First-principles data

When the calcium lanthanum platinum oxide Ca₂LaPtO₆ (P2₁/c, no. 14) is calculated with r2SCAN meta-GGA, the calculated electronic band gap Eg with SOC included is 0.00 eV. We ran r2SCAN+rVV10 on Na3CeZr2Te6 (C2/m) and found that its calculated electronic band gap Eg with SOC included is 0.00 eV. We ran r2SCAN meta-GGA on intermetallic HfPt₆Zn (P4/mmm, no. 123) and found that its calculated electronic band gap Eg with SOC included is 0.00 eV. When intermetallic RhPdAuBi (F4̄3m, no. 216) is calculated with r2SCAN meta-GGA, the calculated electronic band gap Eg with SOC included is 0.00 eV. When the scandium niobium tin carbide Sc₂Nb₄Sn₃C₃ (C2/c, no. 15) is calculated with r2SCAN meta-GGA, the calculated electronic band gap Eg with SOC included is 0.00 eV. We ran r2SCAN meta-GGA on intermetallic ScNiIrZn (Pmmm, no. 47) and found that its calculated electronic band gap Eg with SOC included is 0.00 eV. We ran r2SCAN+rVV10 on BiSc3Te2 (I4/mmm) and found that its calculated electronic band gap Eg with SOC included is 0.00 eV. We ran r2SCAN meta-GGA on the barium platinum indium arsenide Ba₂Pt₆InAs (R3̄m, no. 166) and found that its calculated electronic band gap Eg with SOC included is 0.00 eV. We ran r2SCAN meta-GGA on intermetallic La₃Pt₄Ga₇ (C2/m, no. 12) and found that its calculated electronic band gap Eg with SOC included is 0.00 eV. When Ni2PtAu (P4/mmm) is calculated with r2SCAN meta-GGA, the calculated electronic band gap Eg with SOC included is 0.00 eV. We ran r2SCAN meta-GGA on the lead titanium tantalum oxide PbTiTaO₆ (P3̄1c, no. 163) and found that its calculated electronic band gap Eg with SOC included is 0.00 eV. We ran r2SCAN meta-GGA on intermetallic Sc₃WMn₈ (P1, no. 1) and found that its calculated electronic band gap Eg with SOC included is 0.00 eV. When the barium lead titanium oxide Ba₄PbTi₃O₁₂ (Im3̄m, no. 229) is calculated with r2SCAN meta-GGA, the calculated electronic band gap Eg with SOC included is 1.98 eV. When Mg2ZnSb2 (Ibam) is calculated with HSE06 hybrid DFT, the calculated electronic band gap Eg with SOC included is 0.00 eV. When intermetallic Zr₆RhBi (Pm3̄, no. 200) is calculated with r2SCAN meta-GGA, the calculated electronic band gap Eg with SOC included is 0.00 eV. We ran r2SCAN meta-GGA on the hafnium gallium carbide Hf₄GaC₂ (Cmcm, no. 63) and found that its calculated electronic band gap Eg with SOC included is 0.00 eV.